Calculated properties

When Si_{Al} in tetragonal AlSbO₄ (P4̄2₁m, #113) is calculated with r²SCAN+rVV10, against HSE06's band edges, the donor depth below E_c is 0.23 eV and the trap depth of the deepest defect level, relative to the nearest band edge is 0.23 eV.
When the (041) surface plane of monoclinic Au₂AsP₂ (C2/m, #12) is calculated with r2SCAN, the work function Φ is 5.3 eV.
When the (010) surface plane of orthorhombic Mn₃As (Cmcm, #63) is calculated with r2SCAN, the γ_surf is 0.9 J/m2.
When tetragonal Sn₃GeO₈ (P4̄2₁m, #113) is calculated with r2SCAN, the ρ_calc is 6.77 g/cm3, the energy above the convex hull of competing phases is 25 meV per atom and the E_coh is 4.82 eV/atom.